| crystal | space group | theory | result | experiment |
|---|---|---|---|---|
| ScBe4C2N | R3m | DFT (r2SCAN) | D_calc 3.11 g cm⁻³; energy above the lowest-energy combination of other phases 41 meV/atom; cohesive energy per atom 5.63 eV per atom | - |
| PtBe2B2 | Pmmn | DFT (r2SCAN) | D_calc 8.78 g cm⁻³; cohesive energy per atom 5.19 eV per atom; Fermi-level density of states 0.01 per eV per atom | - |
| LiMnAs | P4/nmm | r2SCAN+rVV10 | D_calc 4.23 g cm⁻³; cohesive energy per atom 3.41 eV per atom | density 4.02 g/cm³ (LiMnP type, measured density) |
| La2Co4Al | P-6m2 | DFT (r2SCAN) | D_calc 7.15 g cm⁻³; cohesive energy per atom 4.37 eV per atom; Fermi-level density of states 0.69 per eV per atom | - |